First-principles data

Within HSE06, the vacancy–P complex (V_O–P_Si) in alpha-quartz silicon(IV) oxide (No. 154) (charge 0, spin 1/2, about C1 symmetry, nucleus: O with 2 Si at 1.61 to 1.64 Å, 1.64 Å from the atom with the most spin, the higher in isotropic coupling's size of 2 such) is found to have a ¹⁷O HFC principal value Aii (lowest in magnitude) of -35.2 MHz, a principal component of A(¹⁷O) with the second-largest magnitude of -36.6 MHz, a largest-magnitude principal value of the ¹⁷O hyperfine tensor of -73.7 MHz and a core contribution to the ¹⁷O Fermi contact term of 9.28 MHz. Within ωB97M-V//ωB97X-D3(BJ), the gas-phase dissociation Hf(MeCp)Me(OMe)⁻ → HfMe(OMe)⁻ + MeCp (remark: not checked against measurements; more diffuse functions might bind the anion more) is found to have a D(0 K) of 4.24 eV. Within r²SCAN with a full core hole, an O atom (neighbours Ga at 1.86 Å (which has 4 O), Zn at 1.95 Å (4 O), In at 2.10 Å (5 O)) in amorphous InGaZnO4 (defect-free, quenched sample 1, 1 eV broadening, energy scale calibrated to ZnO's measured peak) (remark: not checked against measurements; a learned potential made the glass) is found to have an oxygen K-edge photoabsorption cross section at peak 1 of 3 of 0.87 Mb, an O K-edge XAS intensity at the top of peak 2 of 3 (as a cross section) of 0.72 Mb and an O K-edge XANES intensity at the top of peak 3 of 3 (as a cross section) of 0.68 Mb. Within TASK, a near-interface Si dangling bond backed by three O, SiO2 on Si(001) (3.1 angstroms inside the SiO2 (amorphous) from interface 1) (remark: one site in one model; one charge is only metastable; the same calculation in HSE06 missed its lab check) is found to have a defect level (+1/0) above EV of silicon of -0.47 eV and a defect level (0/-1) above EV of silicon of 1.50 eV. Within r²SCAN-D4//ωB97X-D3(BJ), the gas-phase dissociative ionization e⁻ + MoCl(OEt) → MoCl + OEt⁺ (rearranged) + 2 e⁻ (remark: not checked against measurements) is found to have a thermochemical threshold at 0 K of 9.90 eV. Ir(CH2CHCH2)(CO)3* + O* -> Ir(CH2CCH2)(CO)3* + OH* on Ir (211) was studied in rev-vdW-DF2 (remark: this method puts whole depositions too far uphill), where its reaction energy with each species adsorbed separately equals -0.83 eV. A freestanding 1.19-nm-thick (111)-oriented thin film of metallic silver (No. 225) (5-layer slab) was studied in r2SCAN, where its DOS at EF equals 0.282 states/(eV atom). the aqueous oxidation of the Ge-Si bond of Ge(OSiH3)3-SiH3 (a cluster model of SiGe under its native oxide) by H2O2 (3 further explicit waters, etchant at 1 mol/L, multistep oxidation) was studied in B3LYP-D4/C-PCM (remark: this method missed its lab check; ωB97M-V's barriers for Ge and SiGe are far above those from measured etch rates), where its free energy rise between the two structures that determine the ωB97M-V barrier (25 °C) equals 71.9 kJ/mol. Within r²SCAN+rVV10, initially clean Cu(110) after adsorption of 5.6 H atoms per nm² (lateral cell area of 0.72 nm²) is found to have an average Bader charge, before surface modification, on surface Cu atoms that receive 1 added H of -0.01 e, an average Bader charge on surface Cu atoms with 1 added H, after surface modification of 0.11 e, a ⟨d(Cu–Cu)⟩ of the intact back bonds before modification for surface Cu bonded to 1 of the added H atoms of 2.493 Å and an average length of the unbroken Cu–Cu back bonds after surface modification, for surface Cu atoms with 1 added H attached of 2.508 Å. Within r²SCAN+rVV10, the reaction F(g) → F(surface) on initially clean Ru(0001) after adsorption of 11.9 F atoms per nm² (lateral cell area of 0.76 nm²) (remark: this method missed its lab check) is found to have a mean ΔE_rxn from zero up to this coverage of -4.03 eV. Within ωB97X-D3(BJ), the gas-phase H + PtF6 abstraction product complex before dissociation into PtF5 and HF (spin multiplicity 2) is found to have a r(Pt–F) of the scissile bond of 2.15 Å, a Mayer bond order for the platinum–fluorine bond that undergoes cleavage in the reaction of 0.29, a d(H–F) for the bond formed by the reaction of 0.95 Å and a MBO(H–F) for the bond formed during the reaction of 0.89. Within r²SCAN+rVV10, trisilylamine adsorbed on Mo(110), with half a layer of O in threefold hollows (2×1) (molecular adsorbate, areal density 0.89 nm⁻²) (remark: at best metastable, as a reacted form is lower in r2SCAN+rVV10) is found to have an energy cost of deforming the surface to its adsorbed geometry of 0.14 eV, a molecular deformation energy on adsorption of 0.22 eV, an adsorbate-slab interaction energy, excluding deformation energies of -1.40 eV and a ΔEc,nl on adsorption (nonlocal dispersion term) of -0.59 eV.